the reaction Al(C2H5)3Cl* + NiCl* → Al(C2H5)2Cl* + Ni(C2H5)Cl* on Al-terminated Ni2Al3(10-11)
functional: r2SCAN+rVV10//rev-vdW-DF2
remark: this method puts whole depositions too far uphill
reaction energy for separately adsorbed reactants and products: -0.38 eV

the reaction SiHCl3* → SiCl3* + H* on Si-terminated tetragonal WSi2(112) precovered with 14.5 Si per nm², 1.24 nm² cell
functional: optB88-vdW//rev-vdW-DF2
remark: not checked against measurements; an adsorbed state may be short-lived; the surface itself rearranges; the search may have missed a lower arrangement of the layer
reaction energy for separately adsorbed reactants and products: -1.94 eV